First-principles data

compound & space group & method & energy of formation [eV/atom] & experiment \\
\hline
monoclinic MoO3 (molybdenum trioxide) & C2, monoclinic & DFT (r2SCAN) & -2.00 & MoO3 (molybdite, Pnma): formation enthalpy -745.2 kJ/mol (298 K) \\
orthorhombic TlRhMg & Cmcm, orthorhombic & DFT (r2SCAN) & -0.21 & - \\
orthorhombic CaCs3H5 & Immm, orthorhombic & r2SCAN+rVV10 & -0.42 & - \\
hexagonal ScWO6H3 & P63, hexagonal & r2SCAN+rVV10 & -2.16 & - \\